First-principles data

Crystal & Space group & Case & Theory & Remark & Result \\
\hline
ZrTiSi₄ & No. 12 & -0.5% biaxial strain in the (010) plane & PBEsol & - & electronic density of states near the Fermi level (within about 0.4 eV) 0.289 states/eV per atom; energy relative to the unstrained structure 0.602 meV/atom; average of the two in-plane principal stresses (tension taken as positive) -1.266 GPa \\
hercynite (iron(II) aluminate) & - & +2.25% biaxial strain in the (001) plane & PBEsol & doubtful: the average over energy may be far from the value at the Fermi level itself, and can even change the other way & electronic density of states near the Fermi level (within about 0.4 eV) 0.394 states/eV per atom \\
HfZrNb2O8 & Pm & - & PBE & doubtful & electronic density of states near the Fermi level (within about 0.4 eV) 0.426 states/eV per atom \\
orthorhombic TiNiSi & Pnma & at 3 GPa & SCAN & - & electronic density of states near the Fermi level (within about 0.4 eV) 0.472 states/eV per atom \\
Mn₃SnP & No. 166 & - & r2SCAN & - & electronic density of states near the Fermi level (within about 0.4 eV) 0.451 states/eV per atom; maximum site-projected spin moment 3.130 μB \\
Pb₂Ge₅Si₅ & No. 156 & - & revTPSS & - & electronic density of states near the Fermi level (within about 0.4 eV) 0.108 states/eV per atom \\
Ta₃NbS₇Se & No. 156 & +3% biaxial strain in the (0001) plane, other dimensions held & r2SCAN+SOC & doubtful & electronic density of states near the Fermi level (within about 0.4 eV) 0.640 states/eV per atom \\
Ni₉Al₃C & No. 123 & on the lattice of Ni9Ga3C & vdW-DF-cx & - & electronic density of states near the Fermi level (within about 0.4 eV) 0.652 states/eV per atom \\
ZrTi₃Si₄ & No. 11 & +0.75% uniaxial strain along [010] & PBEsol & doubtful: the average over energy may be far from the value at the Fermi level itself, and can even change the other way & electronic density of states near the Fermi level (within about 0.4 eV) 0.385 states/eV per atom \\
WMo₃N₂ & No. 115 & P-4m2 order with 50% unlike pairs & LDA & - & electronic density of states near the Fermi level (within about 0.4 eV) 0.611 states/eV per atom; E − E(Pmm2 ordering) -1.057 meV/atom \\
TaNbAl10 & P312 & +2.25% biaxial strain in the (0001) plane, other dimensions held & r2SCAN & doubtful & electronic density of states near the Fermi level (within about 0.4 eV) 0.446 states/eV per atom \\
Ta₃WSi₈ & No. 5 & - & PBEsol & - & electronic density of states near the Fermi level (within about 0.4 eV) 0.468 states/eV per atom \\
Cd2AlO4 & Fd-3m & - & PBE & doubtful & electronic density of states near the Fermi level (within about 0.4 eV) 0.586 states/eV per atom \\
CaZrIr₆Si₄ & No. 191 & at 9 GPa & LDA & - & electronic density of states near the Fermi level (within about 0.4 eV) 0.344 states/eV per atom \\
ReSnS₂Te₂ & No. 44 & +0.5% biaxial strain in the (100) plane & r2SCAN & - & electronic density of states near the Fermi level (within about 0.4 eV) 0.355 states/eV per atom; energy relative to the unstrained structure 0.105 meV/atom; average of the two in-plane principal stresses (tension taken as positive) 0.259 GPa \\
WMoS₆ & No. 65 & - & r2SCAN & - & electronic density of states near the Fermi level (within about 0.4 eV) 0.522 states/eV per atom \\
HfWN₂ & No. 12 & - & LAK & - & electronic density of states near the Fermi level (within about 0.4 eV) 0.296 states/eV per atom \\
vanadium mononitride & No. 186 & on the lattice of MoN & r2SCAN+rVV10 & - & electronic density of states near the Fermi level (within about 0.4 eV) 0.533 states/eV per atom \\
ZrPtGe & No. 129 & - & vdW-DF & - & electronic density of states near the Fermi level (within about 0.4 eV) 0.419 states/eV per atom \\
LiAg₂Sn & No. 221 & - & PW91 & doubtful & electronic density of states near the Fermi level (within about 0.4 eV) 0.219 states/eV per atom \\
B₂NAs & No. 6 & - & r2SCAN & - & electronic density of states near the Fermi level (within about 0.4 eV) 0.111 states/eV per atom \\
VMo₂N₃ & No. 187 & +1.6% biaxial strain in the (11-20) plane & LDA & - & electronic density of states near the Fermi level (within about 0.4 eV) 0.500 states/eV per atom \\
VW₄Si₁₀ & No. 139 & at 8 GPa & TPSS & - & electronic density of states near the Fermi level (within about 0.4 eV) 0.200 states/eV per atom \\
SnSi₇C₅Ge₃ & No. 6 & -0.75% biaxial strain in the (010) plane & PBEsol & - & electronic density of states near the Fermi level (within about 0.4 eV) 0.203 states/eV per atom; energy relative to the unstrained structure 1.385 meV/atom; average of the two in-plane principal stresses (tension taken as positive) -2.102 GPa \\
cobalt triphosphide skutterudite & - & - & PBE & doubtful & electronic density of states near the Fermi level (within about 0.4 eV) 0.050 states/eV per atom \\
Hf₂ZrTaO₈ & No. 25 & -1% biaxial strain in the (001) plane & revTPSS & doubtful & electronic density of states near the Fermi level (within about 0.4 eV) 0.292 states/eV per atom \\
TaWO₄ & No. 113 & +1.5% uniaxial strain along [100] & LAK & - & electronic density of states near the Fermi level (within about 0.4 eV) 0.341 states/eV per atom \\
HfNb₂N₃ & No. 10 & at 10 GPa & PBEsol & - & electronic density of states near the Fermi level (within about 0.4 eV) 0.390 states/eV per atom \\
HfZrMo₄N₆ & No. 146 & +1.6% biaxial strain in the (0001) plane & revPBE & - & electronic density of states near the Fermi level (within about 0.4 eV) 0.461 states/eV per atom \\
Li7Sn2 & Cmmm & - & LDA & - & electronic density of states near the Fermi level (within about 0.4 eV) 0.168 states/eV per atom \\
Fe₃Co₄Ni₂Si₃ & No. 164 & +2% biaxial strain in the (0001) plane & r2SCAN+rVV10 & - & electronic density of states near the Fermi level (within about 0.4 eV) 0.449 states/eV per atom; spin polarization ratio near the Fermi energy -31.78 %; maximum site-projected spin moment 3.113 μB \\
ZrNi7Si8 & Amm2 & on the lattice of ZrTi7Si8 & PBE & - & electronic density of states near the Fermi level (within about 0.4 eV) 0.550 states/eV per atom \\